First-principles data

transition-state theory on optB88-vdW//r²SCAN+rVV10 run on TiN(111) surface with a full O monolayer at bulk-continuation N sites, one in three O present as O-H, reaction Mo(PhEt)2 → MoC8H10(H)* + C8H10* (addition of the surface's O-H to its PhEt ligand and its Mo, with what it took from the surface in brackets, in which further bonds part too; Mo(PhEt)2 = bis(ethylbenzene)molybdenum), cell footprint 1.62 nm², gas pressure set to 10 Pa (remark: r2SCAN+rVV10 missed its lab check on sticking probabilities; other bonds change too) finished: lg(r_net / s⁻¹) per site, competing pathways excluded, T = 150 °C = -8.6, lg(r_net / s⁻¹) per site, competing pathways excluded, T = 250 °C = -5.5, lg(r_net / s⁻¹) per site, competing pathways excluded, T = 350 °C = -4.8, lg(r_net / s⁻¹) per site, competing pathways excluded, T = 450 °C = -4.2
transition-state theory on optB88-vdW//r²SCAN+rVV10 run on half-monolayer Cl adsorbed in the fourfold hollows of Cu(100) (c(2×2) overlayer), reaction RuO4 → RuO3* + O*, cell footprint 1.01 nm², gas pressure set to 10 Pa (remark: r2SCAN+rVV10 missed its lab check on sticking probabilities; a higher saddle may lie on the way; other bonds change too; the product can fall back, so it assumes a further step that takes 1 s; the saddle may be that of another motion; with estimated vibrations) finished: lg(r_net / s⁻¹) per site, competing pathways excluded, T = 150 °C = -11.5, lg(r_net / s⁻¹) per site, competing pathways excluded, T = 250 °C = -11.7, lg(r_net / s⁻¹) per site, competing pathways excluded, T = 350 °C = -11.8, lg(r_net / s⁻¹) per site, competing pathways excluded, T = 450 °C = -11.9
transition-state theory on optB88-vdW//r²SCAN+rVV10 run on bare TiSi2(001) in the C54 phase, reaction Hf(NMe2)4 → Hf(NMe2)3* + NMe2* (Hf(NMe2)4 = tetrakis(dimethylamido)hafnium) at a full inhibitor layer of ethanol (bound by EtOH → C2H5O* + H*; 5.1 per nm²), cell footprint 1.57 nm², gas pressure set to 10 Pa (remark: not checked against measurements; from a constrained structure, not a true saddle; the final products' energy is unknown; the inhibitors move aside, over an unknown barrier; the slab has a lower form; with estimated vibrations) finished: lg(r_net / s⁻¹) per site, competing pathways excluded, T = 150 °C = -31.3, lg(r_net / s⁻¹) per site, competing pathways excluded, T = 250 °C = -26.7, lg(r_net / s⁻¹) per site, competing pathways excluded, T = 350 °C = -23.6
transition-state theory on HSE06-D3(BJ)//r²SCAN+rVV10 run on H-capped germanium (100)-(2×1) surface, one H on each atom of the dimers, reaction MoOCl4 → MoOCl3* + Cl*, cell footprint 1.28 nm², gas pressure set to 10 Pa (remark: r2SCAN+rVV10 missed its lab check on sticking probabilities; an electron probably moves on adsorption; its electronic state is in doubt; the product can fall back, so it assumes a further step that takes 1 s; the saddle may be that of another motion; with estimated vibrations) finished: lg(r_net / s⁻¹) per site, competing pathways excluded, T = 150 °C = -9.0, lg(r_net / s⁻¹) per site, competing pathways excluded, T = 250 °C = -9.1, lg(r_net / s⁻¹) per site, competing pathways excluded, T = 350 °C = -9.7, lg(r_net / s⁻¹) per site, competing pathways excluded, T = 450 °C = -10.1
transition-state theory on optB88-vdW//r²SCAN+rVV10 run on methylated amorphous SiO2 with 2.8 × 10¹⁴ Si-CH3/cm² and 1.4 × 10¹⁴ OH/cm² (SiOCH model), reaction [C7H18NO2Si]* + Ru(tmm)(CO)3 → [C7H18NO2Si]Ru(tmm)(CO)2* + CO (Ru(tmm)(CO)3 = tricarbonyl(trimethylenemethane)ruthenium) at a full inhibitor layer of (3-aminopropyl)triethoxysilane (bound by APTES + H* → SiC7H18NO2* + C2H6O; 0.7 per nm²), cell footprint 1.45 nm², gas pressure set to 10 Pa (remark: not checked against measurements; an unconfirmed saddle; one patch of a glass that a learned potential made; the slab may have a lower form; with estimated vibrations) finished: lg(r_net / s⁻¹) per site, competing pathways excluded, T = 150 °C = -12.5, lg(r_net / s⁻¹) per site, competing pathways excluded, T = 250 °C = -10.2, lg(r_net / s⁻¹) per site, competing pathways excluded, T = 350 °C = -8.6
transition-state theory on rev-vdW-DF2//r²SCAN+rVV10 run on amorphous HfO2 with 6.7 OH/nm², reaction C8H17S* + H2O → OctSH + OH* at a full inhibitor layer of 1-octanethiol (bound by OctSH + OH* → C8H17S* + H2O; 4.2 per nm²), cell footprint 1.19 nm², gas pressure set to 10 Pa (remark: r2SCAN+rVV10 missed its lab check on layers' densities and losses; one patch of a glass that a learned potential made; the loss may only thin the layer) finished: lg(r_net / s⁻¹) per site, competing pathways excluded, T = 150 °C = 2.5, lg(r_net / s⁻¹) per site, competing pathways excluded, T = 250 °C = 2.5, lg(r_net / s⁻¹) per site, competing pathways excluded, T = 350 °C = 2.2, lg(r_net / s⁻¹) per site, competing pathways excluded, T = 450 °C = 2.0
transition-state theory on rev-vdW-DF2//r²SCAN+rVV10 run on bare platinum(111), reaction Hf(NMe2)4 → C8H23HfN4* + H* (by C-H scission; Hf(NMe2)4 = tetrakis(dimethylamido)hafnium) at a full inhibitor layer of butylphosphonic acid (bound by BuPO3H2 → PC4H10O3* + ½ H2; 4.8 per nm²), cell footprint 1.67 nm², gas pressure set to 10 Pa (remark: not checked against measurements; from a constrained structure, not a true saddle; its electronic state is in doubt; other bonds change too; the final products' energy is unknown; with estimated vibrations) finished: lg(r_net / s⁻¹) per site, competing pathways excluded, T = 150 °C = -72.7, lg(r_net / s⁻¹) per site, competing pathways excluded, T = 250 °C = -60.0, lg(r_net / s⁻¹) per site, competing pathways excluded, T = 350 °C = -51.3
transition-state theory on r²SCAN+rVV10 run on a-Si3N4 surface bearing 4.3 NH2 groups and 4.3 NH groups per nm², reaction NH2* + OctPO3H2 → C8H18O3P* + NH3 (OctPO3H2 = octylphosphonic acid), cell footprint 2.33 nm², gas pressure set to 10 Pa (remark: this method missed its lab check on sticking probabilities; its edge-sharing tetrahedra may be unusually reactive; one patch of a glass that a learned potential made; other bonds change too; the slab has a lower form) finished: lg(r_net / s⁻¹) per site, competing pathways excluded, T = 150 °C = 3.0, lg(r_net / s⁻¹) per site, competing pathways excluded, T = 250 °C = 4.0, lg(r_net / s⁻¹) per site, competing pathways excluded, T = 350 °C = 3.2, lg(r_net / s⁻¹) per site, competing pathways excluded, T = 450 °C = 1.9